Calculated properties

optB88-vdW//rev-vdW-DF2 predicts that the reaction Ru(dmpd)2* + O* → Ru(CH3C(CH)CHC(CH2)CH3)(dmpd)* + OH* on Ru(10-15) (dmpd: 2,4-dimethylpentadienyl) (remark: the same calculation in rev-vdW-DF2 missed its lab check; a much lower path may exist) has a barrier height from the separately adsorbed reactants of 1.60 eV. optB88-vdW//rev-vdW-DF2 gives the reaction Ta(CH3O)* + H* → Ta* + CH3OH* on N-terminated ε-TaN(10-11) (remark: the same calculation in rev-vdW-DF2 missed its lab check; only an estimate, as no saddle converged) a barrier height from the separately adsorbed reactants of 3.15 eV. r2SCAN+rVV10//rev-vdW-DF2 predicts that the surface step Ir(CH2CHCHCH2)* + O* → Ir* + CH2CHCHCH2O* on an Ir(211) surface (remark: the same calculation in rev-vdW-DF2 missed its lab check; the saddle is only one stage's, and another may be higher; a much lower path may exist; DFT didn't follow the whole path) has a barrier height from the separately adsorbed reactants of 3.03 eV. RPBE//rev-vdW-DF2 gives the reaction CH3C(CH)O* + O* → CH3C(C)O* + OH* on Mo(110) a barrier height from the separately adsorbed reactants of 1.29 eV. r2SCAN+rVV10//rev-vdW-DF2 gives the reaction H2* + Br* → HBr* + H* on Si/Ti-terminated C54-TiSi2(131) (axes a < b < c) (remark: the same calculation in rev-vdW-DF2 missed its lab check; DFT didn't follow the whole path; the top lies below the separated reactants or products) a barrier height from the separately adsorbed reactants of 1.72 eV. RPBE//rev-vdW-DF2 gives the H2* + I* → HI* + H* step on the Al-terminated (110) facet of Al3Ta a barrier height from the separately adsorbed reactants of 1.64 eV. rev-vdW-DF2 predicts that the reaction Rh(hfac)(CO)2* + O* → Rh(CF3C(O)CC(CF3)O)(CO)2* + OH* on Rh(111) (hfac: hexafluoroacetylacetonate) (remark: this method missed its lab check) has a barrier height from the separately adsorbed reactants of 1.87 eV. rev-vdW-DF2 gives the surface reaction MoF5(ads) + SiCl3(ads) → MoF4(ads) + SiCl3F(ads) on Si-terminated Mo3Si(110) (remark: this method missed its lab check; further bonds break past the saddle) a barrier height from the separately adsorbed reactants of 0.90 eV. r2SCAN+rVV10//rev-vdW-DF2 gives the reaction ZrCl2* + H* → ZrCl* + HCl* on Si-terminated ZrSi2(021) (axes c < a < b) (remark: the same calculation in rev-vdW-DF2 missed its lab check; the top lies below the separated reactants or products) a barrier height from the separately adsorbed reactants of 2.19 eV. rev-vdW-DF2 predicts that WOCl4(a) + Si(a) → WOCl3(a) + SiCl(a) on tetragonal WSi2(112) (Si-terminated) (remark: this method missed its lab check; the saddle has no imaginary mode on a rigid slab; the barrier may be far too high, as the path may not begin at the reactant's lowest pose) has a barrier height from the separately adsorbed reactants of 0.46 eV. optB88-vdW//rev-vdW-DF2 predicts that the reaction CH2CN* + O* → CHCN* + OH* on the Ni(111) surface (remark: the same calculation in rev-vdW-DF2 missed its lab check) has a barrier height from the separately adsorbed reactants of 1.40 eV. optB88-vdW//rev-vdW-DF2 gives MoO2(NH2)Cl* + H* → MoO2(NH2)* + HCl* on the Mo/N-terminated β-Mo2N(001) surface (remark: the same calculation in rev-vdW-DF2 missed its lab check; probably too high; only an estimate, as no saddle converged; the top lies below the separated reactants or products) a barrier height from the separately adsorbed reactants of 2.34 eV.